r2SCAN gives an In atom (bonded to 6 O; 3.39 Å from the defect) at an O vacancy holding one H (charge -1; as H on metal; the missing O was bonded to 3 In; nearest metals In at 2.0 Å, In at 2.2 Å, In at 2.3 Å, Ga at 3.2 Å and Zn at 3.6 Å) in amorphous InGaZnO₄ with a low mass density of 4.75 g cm⁻³ (remark: such values missed their lab check, which had only other elements; a learned potential made the glass; it may ionize in a larger cell; metals trap two of the electrons, and in HSE06 such forms are almost never as stable as charge +1) a ¹¹⁵In NQCC (C_Q) of -248 MHz and an asymmetry parameter of the nuclear quadrupole interaction of 0.71.